According to r2SCAN, the (10-14) surface of Cr3Re2C4 (R3m) (no spin) has a surface energy of 3.22 J/m2.
At the r²SCAN, from the Fermi surface level, tetragonal KSr3Ti2Ta2O12 (#123) shows a mean plasma frequency of 2.50 eV.
According to r2SCAN, the (001) orthorhombic Cu2GeTe3 surface (#62) has a surface energy of 0.29 J/m2.
At the r2SCAN level, the (111) cubic Ta6InSb surface (#200) shows a work function of 4.08 eV.
At the r²SCAN+rVV10 level, orthorhombic GeSbS (#17) shows a magnetic moment of 0.00 μB/atom.
According to PBEsol, trigonal Be12BC5 (#164) has a formation energy of -0.19 eV/atom.
According to r2SCAN, Y8CuP5S3 (P63/mmc) has a shear modulus of 64 GPa and a Young's modulus of 158 GPa.
According to r2SCAN, the (311) half-Heusler LiAlSi surface (remark: perhaps lowered by a distortion) has a surface energy of 0.70 J/m2.
According to r2SCAN, beta-MgH2 (#205) has a shear modulus of 42 GPa and a Young's modulus of 102 GPa.
At the r²SCAN, for the best-conducting or the mean polarisation level, CrB-type ScSi (Cmcm) (remark: above a zero of ε1 at 1.55 eV that is too damped to count) shows an energy of the lowest plasmon for the best-conducting or the mean polarisation of 16.32 eV.
At the r2SCAN level, cubic NiIr3 (#221) shows a shear modulus of 162 GPa and a Young's modulus of 416 GPa.
At the r²SCAN, of the electrons alone, at long wavelengths level, orthorhombic Ca3Ti2O7 (#36) shows a birefringence of 0.042 and a refractive index of 2.208. In the lab, it shows a refractive index of 2.22 (at 589 nm, in the basal plane).